Simulation summary

| Crystal | Symmetry | Theory | Result |
|---|---|---|---|
| SnMgLaI | P3̄m1, trigonal | r2SCAN+rVV10 | net magnetic moment 0.00 μB/atom |
| PtLa₄SrSi₄ | Cmcm, orthorhombic | r²SCAN | density 6.01 g/cm³; cohesive energy 5.02 eV/atom; states at Fermi level 0.531 per eV per atom |
| Mg₂Ca₃ | R3̄m, rhombohedral | phonons alone in PBEsol, at 300 K | mean free path of electrons at 300 K 7.0 nm |
| TiRb₂Br₄F₂ | I4/mmm, tetragonal | r2SCAN+rVV10 | net magnetic moment 0.00 μB/atom |
| FeSc₂Si₂ | C2/m, monoclinic | r²SCAN | formation energy -0.72 eV/atom |
| Be₁₁Ni₆Hf₂ | R3̄m, rhombohedral | r²SCAN | net magnetic moment 0.00 μB/atom |
| Li5Fe2N4 | I222 | r²SCAN | density 3.19 g/cm³; energy above competing phases 38 meV/atom; cohesive energy 3.79 eV/atom |
| Fe3Co4Ge | P4/mmm | r²SCAN | volume 11.6 Å³/atom |
| Nb₂Br₇Cl | Cc, monoclinic | DD-r2SCANH with spin-orbit coupling | calculated band gap 1.61 eV |
| Cu₃Ba₄TlO₈ | I4/mmm, tetragonal | r2SCANh | calculated band gap 1.30 eV |
| LiOH·H₂O | Pm, monoclinic | r2SCAN+D4 | energy above competing phases 20 meV/atom |
| RhNiCr | P4mm, tetragonal | r²SCAN | net magnetic moment 0.00 μB/atom |